DFT results

MgLiSBr in P4/nmm was studied in DFT (r2SCAN), where its net spin moment equals 0.00 μB/atom.
Al<sub>2</sub>Pt<sub>2</sub>K in I4/mmm was studied in r2SCAN+rVV10, where its net spin moment equals 0.00 μB/atom.
YAl2AsSe6 in P1 was studied in r2SCAN+rVV10, where its net spin moment equals 0.00 μB/atom.
SiBrCl in P2<sub>1</sub>/m was studied in r2SCAN+D4, where its net spin moment equals 0.00 μB/atom.